transition-state theory on optB88-vdW//r²SCAN+rVV10 predicts that tricarbonyl(trimethylenemethane)ruthenium adsorbed on a full inhibitor layer of pivalic acid (bound by tBuCOOH + OH* → C5H9O2* + H2O; 2.8 per nm²) on amorphous SiO2 with 4.1 OH per nm² (1.45 nm² cell, gas at 10 Pa) (remark: not checked against measurements; one patch of a glass that a learned potential made; the slab has a lower form; with estimated vibrations) has a log10(equilibrium coverage) of the molecularly adsorbed species at 250 °C, as a fraction of sites and with reactions neglected of -5.9.